Simulation summary

HSE predicts that P on Si's site next to vanadium (V, which isn't a vacancy) on Si's site in 4H-SiC (space group P63mc) (4H polytype, charge +1, spin 1/2, on the quasi-cubic site of Si and the quasi-cubic site of Si, about C1 symmetry, nucleus: C with 3 Si at 1.87 to 1.89 Å and 1 V at 1.95 Å, 1.95 Å from the atom with the most spin) has an A_iso(¹³C) of -19.2 MHz, an anisotropic ¹³C HFC A_aniso (A∥ = A_iso + 2A_aniso) of 1.02 MHz, a Voronoi atomic spin population ρ of -0.024 electrons, a s-orbital spin population in the atom's PAW sphere of -0.003 electrons and an atomic p spin population ρp (PAW sphere) of -0.023 electrons.